{"formula": "Ni-Cu-Al compound Ni3CuAl2", "sg": "Cmmm, No. 65", "xc": "DFT-HSE06", "remark": "doubtful: it includes the strain energy of another functional's geometry", "ΔEf [eV/atom]": -0.43}
{"formula": "SrGe2I6", "case": "neutral Ge_I center (next to 1 Ge and 2 Sr) in a sheet, supercell of 27 atoms", "xc": "DFT-PBEsol", "E_vac − E_CBM [eV]": 4.72}
{"formula": "V-Co-Ga compound VCo2Ga", "sg": "Fm-3m, No. 225", "case": "(110)-oriented surface, 4.0 Å thick film", "xc": "DFT (LDA)", "average DOS within approximately ±0.2 eV of the Fermi level [states/eV per atom]": 1.238, "maximum site-projected spin moment [μB]": 0.000}
{"formula": "NiCuSb2", "sg": "P-3m1", "case": "(11-20) surface, 8.1 Å film", "xc": "DFT-r2SCAN", "surface energy σ [J/m2]": 0.83}
{"formula": "ordered Cd0.5Hg0.25Zn0.25Te", "sg": "P-42m, No. 111", "case": "Mn_Zn center, 1 out of 4", "xc": "SevenNet-0 (machine-learned potential)", "ΔE_sub [eV]": 0.66}
{"formula": "Co-Cu-Al compound CoCu4Al5", "sg": "C2/m, No. 12", "case": "(010)-oriented surface, 8.0 Å thick film", "xc": "HISS", "computed band gap [eV]": 0.00}
{"formula": "(11-20) ordered TiW0.5Mo0.5C2 surface", "sg": "R3m, No. 160", "case": "7.6 Å thick film", "xc": "DFT (LDA)", "computed band gap [eV]": 0.00}
{"formula": "Hf2CrSi2 (hafnium chromium silicide)", "sg": "P4/mbm, No. 127", "case": "(100)-oriented surface, 16.0 Å thick film", "xc": "DFT-HSE06", "remark": "doubtful", "electron work function [eV]": 3.71}
{"formula": "NbW4CN4", "sg": "P3m1, No. 156", "xc": "MACE-MPA-0 (machine-learned potential)", "polycrystalline shear modulus in the Voigt-Reuss-Hill approximation [GPa]": 155.5, "modulus of elasticity (Hill average) [GPa]": 414.6, "elastic modulus C11 [GPa]": 652.3, "elastic modulus C12 [GPa]": 339.7, "elastic modulus C13 [GPa]": 242.6, "elastic modulus C33 [GPa]": 768.9}
{"formula": "Ba-Cd-Bi compound Ba2CdBi2", "sg": "Cmc21, No. 36", "case": "neutral V_Cd center, supercell of 30 atoms", "xc": "r2SCAN+D3(BJ)", "computed largest spacing between adjacent energy levels near the Fermi level [eV]": 0.441, "computed energy gap between occupied and unoccupied states [eV]": 0.000}
{"formula": "Au-Ag compound Au13Ag3", "sg": "Amm2, No. 38", "case": "Cu_Ag center (next to 2 Ag and 10 Au), 1 out of 6", "xc": "optB88-vdW", "remark": "doubtful: it includes the strain energy of another functional's geometry", "ΔE_sub [eV]": 0.20}
{"formula": "Nb2TiC3 (niobium titanium carbide)", "sg": "C2/m, No. 12", "case": "neutral V_C center (site 1 of 2), vs. pure elements, 36 atoms/cell", "xc": "DFT-HSE06", "remark": "doubtful: it includes the strain energy of another functional's geometry", "formation energy [eV]": 0.09}
{"formula": "NiV2O6", "sg": "C2/c", "case": "(001) surface, 5.3 Å film", "xc": "DFT-PBEsol", "surface energy σ [J/m2]": 0.62}
{"formula": "Tl2ZrBr6 (thallium zirconium bromide)", "sg": "R-3, No. 148", "case": "two-dimensional (2D) nanosheet, 1-layer", "xc": "mTASK", "computed band gap [eV]": 3.92}
{"formula": "Fe-Co-Pd compound Fe4Co3Pd", "sg": "I4/mmm, No. 139", "case": "(100)-oriented surface, 3.8 Å thick film", "xc": "HISS", "average DOS within approximately ±0.2 eV of the Fermi level [states/eV per atom]": 0.100, "electron spin polarization in an energy window around EF [%]": 89.86, "maximum site-projected spin moment [μB]": 3.361}
{"formula": "Nb7B6S", "sg": "P-1, No. 2", "case": "dopants on mutually distant sites", "xc": "DFT-HSE06", "average DOS within approximately ±0.4 eV of the Fermi level [states/eV per atom]": 0.313}
{"formula": "Sr2ZrPbO6 (strontium zirconium lead oxide)", "sg": "R3, No. 146", "xc": "DFT-PBEsol", "total (electronic + ionic) dielectric constant": 37.5}
{"formula": "MgLaNi2P2 (magnesium lanthanum nickel phosphide)", "sg": "P-3m1, No. 164", "xc": "r2SCAN+rVV10", "mean atomic volume [Å³ per atom]": 15.8}
{"formula": "BaSn2Ge2 (barium tin germanide)", "sg": "I4/mmm, No. 139", "case": "(100)-oriented surface, 4.9 Å thick film", "xc": "DFT-HSE06", "computed band gap [eV]": 0.00}
{"formula": "Zn2SeO3", "sg": "Pn-3m, No. 224", "xc": "MACE-MPA-0 (machine-learned potential)", "mean atomic volume [Å³ per atom]": 13.2}
{"formula": "(11-20) InGa2B2Sb5 surface", "sg": "R3m, No. 160", "case": "4.1 Å thick film", "xc": "DFT-PBEsol", "E_vac − E_CBM [eV]": 4.01}
{"formula": "A15 Mo3Ge", "case": "W_Mo center, with 4.17% tungsten", "xc": "PBEsol+DMFT", "largest screened d-shell local moment in the paramagnetic phase [μB]": 0.078, "max. instantaneous d moment [μB]": 1.749}
{"formula": "Rh2CoCu2Al5", "sg": "Amm2", "xc": "DFT-r2SCAN", "remark": "doubtful", "ΔEf [eV/atom]": -0.66}
{"formula": "Ir-Ni-Cu-Al compound IrNi3CuAl5", "sg": "P4mm, No. 99", "case": "(110)-oriented surface, 4.1 Å thick film", "xc": "DFT-HSE06", "electron work function [eV]": 4.80}